DFT results

With PBEsol, we obtain for Hf₀.₂₅Zr₀.₇₅O₂, polar orthorhombic phase (Pca21) (zero stress, single Zr₂₄Hf₈O₆₄ SQS, single domain, axis 1 ∥ long axis, axis 3 ∥ P (fluorite reference)) (remark: not checked against measurements) an elastic constant C11 of 375 GPa, an elastic constant C22 of 382 GPa, an elastic constant C33 of 370 GPa, an elastic constant C23 of 127 GPa, an elastic constant C13 of 114 GPa and an elastic constant C12 of 149 GPa. With transition-state theory on ωB97M-V//r2SCAN+rVV10, we obtain for the reaction O-[C5H13O2Si]* + Ru(EtCp)2 → O-Ru(EtCp)* + [C5H13O2Si]EtCp (Ru(EtCp)2 = bis(ethylcyclopentadienyl)ruthenium) at a full inhibitor layer of trimethoxy(propyl)silane (bound by Si(nPr)(OMe)3 + H* → SiC5H13O2* + CH4O; 2.8 per nm²), less one molecule per cell, on non-crystalline SiO₂ with 4.1 surface OH groups per square nanometer (A = 1.45 nm², P = 10 Pa) (remark: not checked against measurements; from a constrained structure, not a true saddle; one patch of a glass that a learned potential made; the slab has a lower form; with estimated vibrations) a log10 of the rate constant of the reaction from the adsorbed state in s⁻¹ (250 °C) of -41.3. Calculations on antisite As on the B sublattice in cubic BAs (charge +2, atom: As with 4 As at 2.35 Å, part of the defect) with PBEsol ΔSCF on r2SCAN geometries (remark: such values missed their lab check; less sure, as charge may have moved towards the hole) yield a core-level As 3d binding-energy shift (relative to the perfect crystal) of 1.61 eV. Calculations on the reaction Rh(EtCp)(chd)* → Rh(cyclo[C(CHCH3)CHCHCHCH])(chd)* + H* on Rh(111) (chd: 1,3-cyclohexadiene) with harmonic transition-state theory on RPBE//rev-vdW-DF2 (remark: the reactant is unbound in this method, so this means little) yield a log10 of the forward rate constant in s⁻¹ (200 °C) of 8.3, a log10 of the forward rate constant in s⁻¹ (300 °C) of 9.1 and a log10 of the forward rate constant in s⁻¹ (400 °C) of 9.7.